{"formula": "alpha-Ge", "case": "Rh_Ge center, at the measured lattice, charge -1", "xc": "r²SCAN", "remark": "such values missed their lab check; one k-point can split like atoms by about 0.3 eV", "initial-state Ge 2p core-level binding energy shift relative to the pristine crystal, averaged over 2 atoms at 4.1 Å from the defect center (lower value of 2 inequivalent site types at that distance) [eV]": -0.31, "initial-state ΔE_B(Ge 2p) w.r.t. perfect crystal (avg. of 2 atoms at r = 4.1 Å from defect center, higher-valued of 2 site types at this r) [eV]": -0.21, "initial-state Ge 2p core-level binding-energy shift relative to the perfect crystal, averaged over 2 atoms 4.2 Å from the defect center [eV]": -0.45}